Formula, Space group, System, Functional, Remark, Result
Hf2N2S, P63/mmc, Sc on Hf's site, a hydrogen-like model (on r²SCAN's band mass), a hydrogen-like estimate, "defect's acceptor level, above the valence-band top 0.01 eV; defect's deepest level, from the nearer band edge 0.01 eV"
PbSb2O6-type SrSb2O6, P-31m, interstitial H, "r²SCAN, against HSE06's band edges", -, "defect's acceptor level, above the valence-band top 4.83 eV"
GaInS₃, "Cmc2₁, No. 36", P substituting for S (P_S), "r²SCAN+rVV10, against HSE06's band edges", relaxed again to a b axis 8% shorter than its try's, "defect's acceptor level, above the valence-band top 1.14 eV; defect's deepest level, from the nearer band edge 1.14 eV"
Rb3KNb4N8, P212121, Zr on Nb's site, "r²SCAN, against HSE06's band edges", -, "defect's acceptor level, above the valence-band top 0.24 eV; defect's deepest level, from the nearer band edge 0.24 eV"
N₂OZr₂, "Iba2, No. 45", Sc substituting for Zr (Sc_Zr), "r²SCAN, against HSE06's band edges", -, "defect's acceptor level, above the valence-band top 0.22 eV; defect's deepest level, from the nearer band edge 0.22 eV"
AlInS₃, "Cc, No. 9", P substituting for S (P_S), "r²SCAN, against HSE06's band edges", -, "defect's acceptor level, above the valence-band top 0.86 eV; defect's deepest level, from the nearer band edge 0.86 eV"
BeS₂Zn, "I4̄2d, No. 122", Li substituting for Zn (Li_Zn), "r²SCAN, against HSE06's band edges", -, "defect's acceptor level, above the valence-band top 0.46 eV; defect's deepest level, from the nearer band edge 0.46 eV"
BiCa₂I, "R3̄m, No. 166", Na substituting for Ca (Na_Ca), a hydrogen-like model (on r²SCAN+rVV10's band mass), a hydrogen-like estimate, "defect's acceptor level, above the valence-band top 0.06 eV; defect's deepest level, from the nearer band edge 0.06 eV"